gas-phase reaction BMe2(OiPr) → BMe2(OH) + propene by ωB97M(2)//PBE0-D3(BJ) (remark: not checked against measurements) → reaction enthalpy at 298 K 64.8 kJ mol⁻¹